Computed values

r2SCAN meta-GGA gives a Li_Mg center in Mg₂MnO₃ [C2/m] (1 in 8) a lattice constant a of 5.192 Å, a lattice constant b of 3.027 Å, a lattice constant c of 7.397 Å, a mean distance from the doped site to its 6 nearest neighbours of 2.205 Å and a change in volume per atom of -1.223 %.

DFT (PBEsol) predicts that Mo substituting for Al in V3Al [Pm-3n] (12.5% Mo) has a lattice constant a of 4.753 Å, a mean distance from the doped site to its 12 nearest neighbours of 2.661 Å and a change in volume per atom of 0.073 %.

r2SCAN+rVV10 gives MnPtSe4 [P2/m] a lattice constant a of 5.497 Å, a lattice constant b of 3.673 Å, a lattice constant c of 6.312 Å, a density of 7.375 g/cm³, a mean distance to the nearest neighbour of 2.509 Å and a β of the conventional cell of 90.36 °.

r2SCAN meta-GGA gives BaPd₃Ga₄ [P4/mmm] a lattice constant a of 4.396 Å and a lattice constant c of 8.278 Å.

r2SCAN meta-GGA gives Ru₂Ni₂Cu₃ [R3m] a lattice constant a of 2.580 Å and a lattice constant c of 43.53 Å.

r2SCAN meta-GGA gives a Rb_Ba center (10-fold site) in Ba₂RhPdGa [P4/nmm] (25% Rb) a lattice constant a of 4.492 Å, a lattice constant c of 15.52 Å, a mean distance from the doped site to its 10 nearest neighbours of 3.691 Å and a change in volume per atom of 4.431 %.

DFT (PBEsol) predicts that Ga substituting for In (next to 8 In and 4 Sn) in In3Sn4 [I4/mmm] (1 in 15) has a lattice constant a of 3.526 Å, a lattice constant c of 29.15 Å, a mean distance from the doped site to its 12 nearest neighbours of 3.283 Å and a change in volume per atom of -0.814 %.

r2SCAN+D3(BJ) gives HfTe2 [C2/m] a lattice constant a of 6.865 Å, a lattice constant b of 3.967 Å, a lattice constant c of 20.62 Å, a density of 7.740 g/cm³, a mean distance to the nearest neighbour of 2.877 Å and a mean distance from Te to its 3 nearest neighbours of 2.878 Å.

r2SCAN meta-GGA predicts that an Au_Mo center in Zn₂Mo₃O₈ [P6₃mc] (1 in 6) (remark: doubtful: this method may have relaxed the cell to another structure than the given one) has a lattice constant a of 5.956 Å, a lattice constant c of 9.937 Å and a mean distance from the doped site to its 6 nearest neighbours of 2.219 Å.

r2SCAN meta-GGA gives TiIrCoGe [I4̄m2] a lattice constant a of 3.873 Å and a lattice constant c of 7.090 Å.

r2SCAN meta-GGA predicts that Re on the Sn site in LN-type ZnSnO3 (1 out of 8) has a lattice constant a of 5.265 Å, a lattice constant c of 13.99 Å, a mean distance from the doped site to its 6 nearest neighbours of 2.037 Å and a change in volume per atom of -0.388 %.

HSE06 hybrid DFT predicts that a Ge_Zn center (site 1 of 2) in Zn₃Ta₂O₈ [C2/c] (1 in 6) has a lattice constant a of 9.108 Å, a lattice constant b of 8.425 Å, a lattice constant c of 9.445 Å, a mean distance from the doped site to its 4 nearest neighbours of 2.140 Å and a change in volume per atom of 3.122 %.

DFT (PBEsol) gives a Sn_Mg center (13-fold site) in Mg₂Ga [P6̄2c] (2.78% Sn) a lattice constant a of 7.801 Å, a lattice constant c of 6.761 Å, a mean distance from the doped site to its 13 nearest neighbours of 3.152 Å and a change in volume per atom of 0.255 %.

r2SCAN meta-GGA predicts that a Mn_Mo center (8-fold site) in TaMo₄ [I4/mmm] (1 in 20) has a lattice constant a of 3.168 Å, a lattice constant c of 15.91 Å, a mean distance from the doped site to its 8 nearest neighbours of 2.739 Å and a change in volume per atom of -0.502 %.

HSE06 hybrid DFT predicts that double perovskite Cs₂NaSbCl₆ has a lattice constant a of 10.88 Å. In experiments on it, a = 10.77 Å (cubic, powder X-ray diffraction).

r2SCAN meta-GGA gives RbNaMg2Bi2 [P4mm] a lattice constant a of 4.813 Å, a lattice constant c of 8.771 Å, a density of 4.699 g/cm³, a mean distance to the nearest neighbour of 3.179 Å and a mean distance from Mg to its 4 nearest neighbours of 2.986 Å.